Within HSE06, WMo8 (I4/mmm) is found to have a DOS near E$_{F}$ (about ±0.2 eV) of 0.422 states/eV per atom.

Within PBEsol, WIr (Cmmm, #65) is found to have a DOS near E$_{F}$ (about ±0.2 eV) of 0.707 states/eV per atom, an average electron speed at the Fermi level of 4.354 10⁵ m/s, a Drude ħω_p (rms average over x, y and z) of 5.527 eV and a direction-averaged ρλ of 8.612 10⁻¹⁶ Ω m².

CuSi (Immm, #71) (P = 7.5 GPa) was studied in HSE06, where its DOS near E$_{F}$ (about ±0.2 eV) equals 0.189 states/eV per atom.

Within r2SCAN+SOC, Pt$_{2}$AuZn$_{3}$ (P4/mmm, #123) (P = 3 GPa) is found to have a DOS near E$_{F}$ (about ±0.2 eV) of 0.257 states/eV per atom.

NaAlVO$_{4}$ (I$\bar{4}$, #82) was studied in LDA, where its DOS near E$_{F}$ (about ±0.2 eV) equals 0.655 states/eV per atom, its spin polarization near E$_{F}$ equals 100 % and its maximum local spin moment equals 0.886 μ_B.

Within HSE06, Hf2VMo2 (R-3m) is found to have a DOS near E$_{F}$ (about ±0.2 eV) of 0.723 states/eV per atom.

Within r2SCAN-L, Ti$_{2}$PtAl$_{3}$ (R$\bar{3}$m, #166) (remark: doubtful: a missing or small moment may come from starting with too little spin, or none) is found to have a DOS near E$_{F}$ (about ±0.2 eV) of 0.945 states/eV per atom.

Within PBEsol+SOC, D022 TaAl$_{3}$ is found to have a DOS near E$_{F}$ (about ±0.2 eV) of 0.165 states/eV per atom and an average electron speed at the Fermi level of 3.092 10⁵ m/s.